Simulation summary

- In4TeSeS2 in Cm, two-dimensional structure, number of layers: 3: PBE+D3(BJ) energy of cleavage 0.29 J/m2
- GeSSe in P3m1, two-dimensional structure, number of layers: 3: PBE+D3(BJ) energy of cleavage 0.39 J/m2
- WMoS4 in C2/m, two-dimensional structure, number of layers: 2: SevenNet-l3i5+D3(BJ) (machine-learned potential) energy of cleavage 0.56 J/m2
- 6H-CdI2 in P3m1, sheet, 3 layers: PET-OMAD-S+D3(BJ) (machine-learned potential) energy of cleavage 0.37 J/m2
- CuSnO2 in P4mm, sheet, 2 layers: DFT-LDA (remark: doubtful) energy of cleavage 0.50 J/m2
- Janus SnSSe in P3m1, two-dimensional structure, number of layers: 4: PBE+D3(BJ) energy of cleavage 0.37 J/m2
- Sb6STe8 in C2/m, two-dimensional structure, 1-layer-thick film: PBE+D3(BJ) energy of cleavage 0.44 J/m2
- TaMoS4 in Cm, two-dimensional structure, 1-layer-thick film: PBE+D3(BJ) energy of cleavage 0.58 J/m2
- BiTeCl in P63mc, two-dimensional structure, 1-layer-thick film: SevenNet-l3i5+D3(BJ) (machine-learned potential) energy of cleavage 0.27 J/m2
- 1T-HfSe2, two-dimensional structure, number of layers: 4: PBE+D3(BJ) energy of cleavage 0.48 J/m2
- Sn4SSe7 in Pm, two-dimensional structure, number of layers: 2: PBE+D3(BJ) energy of cleavage 0.38 J/m2
- SiSSe in P3m1, two-dimensional structure, 1-layer-thick film: PBE+D3(BJ) energy of cleavage 0.37 J/m2
- InSbSeTe2 in R3m, two-dimensional structure, number of layers: 2: PBE+D3(BJ) energy of cleavage 0.47 J/m2
- AsNbS4 in Cm, sheet, 2 layers: PBE+D3(BJ) energy of cleavage 0.45 J/m2
- WS2 in P63/mmc, two-dimensional structure, number of layers: 2: DFT-LDA energy of cleavage 0.20 J/m2
- InBiPCl in R3m, two-dimensional structure, number of layers: 2: PBE+D3(BJ) energy of cleavage 0.70 J/m2
- TiSnSe4 in C2/m, sheet, 1 layer: PBE+D3(BJ) energy of cleavage 0.41 J/m2
- YInSSe2 in R3m, sheet, 2 layers: PBE+D3(BJ) energy of cleavage 0.37 J/m2
- HfZr2VSe8 in C2/m, sheet, 1 layer: PBE+D3(BJ) (remark: doubtful) energy of cleavage 0.49 J/m2
- MoReS4 in Cm, two-dimensional structure, number of layers: 2: DFT-LDA energy of cleavage 0.34 J/m2
- β-GaS in P63/mmc, sheet, 4 layers: SevenNet-l3i5+D3(BJ) (machine-learned potential) energy of cleavage 0.30 J/m2
- In2SeS in R3m, sheet, 2 layers: SevenNet-l3i5+D3(BJ) (machine-learned potential) energy of cleavage 0.27 J/m2
- AsSbI6 in R3, sheet, 1 layer: SevenNet-0+D3(BJ) (machine-learned potential) energy of cleavage 0.22 J/m2
- MoSeTe in P63mc, two-dimensional structure, number of layers: 2: DFT-LDA energy of cleavage 0.28 J/m2
- Bi2Te2Se in R3m, two-dimensional structure, 1-layer-thick film: PBE+D3(BJ) energy of cleavage 0.46 J/m2
- WSeS in C2/m, two-dimensional structure, 1-layer-thick film: r2SCAN+D3(BJ)-ATM energy of cleavage 0.32 J/m2
- ZrSeTe in P3m1, two-dimensional structure, number of layers: 2: DFT-LDA energy of cleavage 0.27 J/m2
- W2Se3S in Cm, two-dimensional structure, number of layers: 2: PBE+D3(BJ) energy of cleavage 0.60 J/m2
- YTe3 in Cmcm, two-dimensional structure, 1-layer-thick film: PBE+D3(BJ) (remark: doubtful) energy of cleavage 0.58 J/m2
- Sb2S3 in R-3m, two-dimensional structure, 1-layer-thick film: PBE+D3(BJ) energy of cleavage 0.35 J/m2
- C in Fmmm, two-dimensional structure, 1-layer-thick film: DFT-LDA (remark: doubtful: the reference from which the result counts may be unsound) energy of cleavage 0.15 J/m2
- Mo2TeS3 in Cm, two-dimensional structure, 1-layer-thick film: PBE+D3(BJ) energy of cleavage 0.57 J/m2